Simulation summary

crystal  system  method  remark  result
gaseous hexachlorodisilane (Si2Cl6)  Si atom (bonded to 3 Cl and Si; one of 2 alike), isolated molecule  r²SCAN ΔSCF on r²SCAN+rVV10 geometries  -  Si 2p3/2 ionization potential (IP, relative to vacuum, aligned to one experimental line) 109.18 eV; ΔBE(Si 2p3/2) vs. gas-phase SiH$_{4}$ (reference Si bonded to 4 H) 2.08 eV; initial-state component of the Si 2p3/2 binding energy shift with respect to Si coordinated by 4 H atoms in gaseous SiH$_{4}$ 3.13 eV; electronic relaxation part of the silicon 2p3/2 XPS shift, referenced to Si attached to 4 H in SiH$_{4}$ vapour -1.05 eV
non-crystalline In–Ga–Zn oxide with [In]:[Ga]:[Zn] = 2:1:2  O atom (bonded to 2 In and 1 Zn at 1.90 to 2.08 Å), defect-free, melt-quenched sample 1  DFT-r2SCAN  such values missed their lab check; a learned potential made the glass  ¹⁷O quadrupolar coupling constant C_Q 5.77 MHz; quadrupolar asymmetry 0.14
bare amorphous InGaZnO$_{4}$ substrate  Co atom (bonded to 5 C and Co; one of 2 alike) of intact adsorbed dicobalt hexacarbonyl tert-butylacetylene, surface coverage 0.86 nm⁻²  PBEsol ΔSCF on r²SCAN+rVV10 geometries  not checked against measurements; one small patch, and a learned potential made the glass; less sure for a transition metal in a compound  core-level Co 2p3/2 binding-energy shift (relative to Co bonded to 5 C and Co in gaseous CCTBA) -0.25 eV
clean (0001) face of Al$_{2}$O$_{3}$ in the alpha phase  surface Al atom (bonded to 3 O, and to Cl of the adsorbate; 0.3 Å above the adsorbate-free surface's top heavy atom) beside intact adsorbed SiMe3Cl, surface coverage 0.73 nm⁻²  HSE06 ΔSCF on r²SCAN+rVV10 geometries  its lab check passed, but had no case like this; its calibration, in a metal, may not carry over; at best metastable, as a reacted form is lower  Al 2p3/2 XPS binding energy referred to the vacuum level of the surface before adsorption and calibrated to a single measured peak 78.61 eV